Calculated properties

wurtzite Al0.67Sc0.33N(0001) sandwiched between short-circuited Ru(0001) electrodes, 8 cation planes thick, ordered alloy with zigzag chains of the rarer cation, hcp Ru strained to fit the film, abrupt single-domain model, with 1/3 N removed for each outermost cation at its top interface, polarized away from the top interface by HSE06 band edges on the r2SCAN+rVV10 line-up (remark: this method missed its lab check) => electron barrier height for polarization directed away from the interface 1.66 eV, n-type SBH (polarization into the interface) 2.09 eV, p-type Schottky barrier with polarisation pointing away from the interface 2.58 eV, p-type Schottky barrier with polarisation pointing towards the interface 2.16 eV
short-circuited W(110)/HfO2(001)/W(110) capacitor with a polar Pca2_1 film, 8 cation planes thick, bcc W strained to fit the film, abrupt single-domain model, polarization counted from cubic fluorite, with 1/2 O removed for each outermost cation at its top interface, polarized away from the top interface by r2SCAN+rVV10 (remark: the same calculation in HSE06 missed its lab check) => electron barrier height for polarization directed away from the interface 1.85 eV, n-type SBH (polarization into the interface) 2.40 eV, p-type Schottky barrier with polarisation pointing away from the interface 3.14 eV, p-type Schottky barrier with polarisation pointing towards the interface 2.59 eV